{"formula": "rhombohedral InPSZn", "sg": "R3m, no. 160", "case": "gallium substituting for zinc (GaZn), 1 in 7", "xc": "HSE06", "remark": "doubtful: it includes the strain energy of another functional's geometry", "substitution energy [eV]": 1.39}
{"formula": "monoclinic LaScSe4Tl2", "sg": "P2/m, no. 10", "case": "cadmium substituting for scandium (CdSc), 1 in 4", "xc": "r2SCAN+SOC", "remark": "doubtful: it includes the strain energy of another functional's geometry", "substitution energy [eV]": 3.97}
{"formula": "Au5Sn", "sg": "R32", "case": "Re substituting for Sn, 1 in 4", "xc": "r2SCAN+SOC", "remark": "doubtful", "substitution energy [eV]": 2.76}
{"formula": "SrNbIr", "sg": "P4/nmm", "case": "Hf substituting for Nb, 1 in 8", "xc": "r2SCAN+SOC", "substitution energy [eV]": -0.67}
{"formula": "scheelite-type CaMoO4", "sg": "I41/a, no. 88", "case": "gallium substituting for calcium (GaCa), 1 in 4", "xc": "PBEsol", "substitution energy [eV]": 5.89}
{"formula": "AgZnPS4", "sg": "I-4", "case": "Si substituting for P, 1 in 5", "xc": "HSE06", "remark": "doubtful: it includes the strain energy of another functional's geometry", "substitution energy [eV]": 0.13}
{"formula": "hexagonal LiNbTe2", "sg": "P63/mmc, no. 194", "case": "zirconium substituting for niobium (ZrNb), 1 in 8", "xc": "SevenNet-l3i5 (machine-learned potential)", "substitution energy [eV]": -1.22}
{"formula": "Hf4Co7Ge6", "sg": "Im-3m", "case": "Ni substituting for Co (6-fold site), 1 in 14", "xc": "r2SCAN", "substitution energy [eV]": 0.03}
{"formula": "TiMoTe4", "sg": "P-3m1", "case": "I substituting for Te (site 1 of 4), 1 in 24", "xc": "PET-OMAD-S (machine-learned potential)", "remark": "doubtful: it includes the strain energy of another functional's geometry", "substitution energy [eV]": -0.52}
{"formula": "tetragonal Ca6Se8Y", "sg": "I4/mmm, no. 139", "case": "tantalum substituting for calcium (TaCa), 1 in 12", "xc": "HSE06", "substitution energy [eV]": 1.54}
{"formula": "hexagonal BCaPdPt3", "sg": "P6/mmm, no. 191", "case": "copper substituting for palladium (CuPd), 1 in 6", "xc": "HSE06", "substitution energy [eV]": 0.09}
{"formula": "monoclinic Bi2Pd6Sn", "sg": "Cm, no. 8", "case": "gallium substituting for tin (GaSn), 1 in 4", "xc": "MACE-MPA-0 (machine-learned potential)", "substitution energy [eV]": 0.10}